When Al on Si's site in α-quartz SiO2 in P3221 is calculated with DD-RSH-CAM, the distance from the Al atom to its nearest neighbour, O (charge -1) is 1.71 Å and the displacement of the Al atom from the lattice site (charge -1) is 0.07 Å.

We ran HSE06 + Boltzmann transport with a constant relaxation time on La₄As₃ in I4̄3d (DFT-r2SCAN optimised crystal structure) (remark: the same calculation in r2SCAN missed its lab check on Hall coefficients for a constant mean free path; without dispersion, so weakly bound layers or chains may lie too far apart; the mean Hall coefficient's sign depends on the scattering that is assumed) and found that its ordinary weak-field Hall coefficient at 295 K (negative if electron-like) is 1.96 ×10⁻¹⁰ m³/C.

When the gas-phase reaction Hf(NMe2)4 + HF → HfF(NMe2)3 + HNMe2 is calculated with ωB97M(2)//PBE0-D3(BJ) (remark: not checked against measurements), the reaction enthalpy at 298 K is -112.8 kJ/mol.

We ran RPBE on an interstitial oxygen atom (Oᵢ) in cobalt (Co) in Fm3̄m (FM, at 1 bar O₂, compound formation neglected) (remark: this method missed its lab check on heats of solution) and found that its log10 of the solubility in O atoms per host atom (100 °C) is -7.0, its log10 of the solubility in O atoms per host atom (400 °C) is -5.9 and its log10 of the solubility in O atoms per host atom (800 °C) is -5.4.